LC-ωPBE-D3(BJ)/SMD//B3LYP-D4 run on H2O + Ge(OH)(GeH3)2(SiH3) → GeH4 + Ge(OH)2(GeH3)(SiH3) (in water), undissociated solutes at 1 mol L⁻¹ in pure water, no explicit solvent molecules (remark: checked against only a few measurements) finished: Gibbs free energy of reaction at 25 °C = -6.5 kJ mol⁻¹
ωB97M-V/C-PCM//B3LYP-D4 run on the aqueous reaction CH3C(O)OOH + H10OSi5 (SMILES O[SiH]1[SiH2][SiH2][SiH2][SiH2]1) → CH3COOH + H10O2Si5 (SMILES O[SiH]1O[SiH2][SiH2][SiH2][SiH2]1), undissociated molecules at 1 mol/L in pure water, no explicit solvent (remark: checked against only a few measurements) finished: Gibbs free energy of reaction at 25 °C = -528.2 kJ mol⁻¹
ωB97M-V/C-PCM//B3LYP-D4 run on aqueous reaction H2O + H8O6Si4 (SMILES O[Si]1(O)O[SiH2]O[SiH2]O[SiH2]O1) → Si(OH)3(OSiH2OSiH2OSiH2OH), undissociated solutes at 1 mol L⁻¹ in pure water, no explicit solvent molecules (remark: checked against only a few measurements) finished: Gibbs free energy of reaction at 25 °C = 27.3 kJ mol⁻¹
DLPNO-CCSD(T)/CBS//B3LYP-D4 plus ωB97M-V/SMD solvation run on SiF2(SiH3)2 + HOCl → HCl + SiF2(SiH3)(OSiH3) (in water), undissociated solutes at 1 mol L⁻¹ in pure water, no explicit solvent molecules (remark: checked against only a few measurements) finished: Gibbs free energy of reaction at 25 °C = -470.2 kJ mol⁻¹